Calculated properties

| crystal | symmetry | theory | average volume per atom [Å3/atom] |
|---|---|---|---|
| ordered Sc0.75Al0.25N | P-43m | MACE-MPA-0 (machine-learned potential) | 14 |
| ZnAl | Pmma | SevenNet-0 (machine-learned potential) | 16 |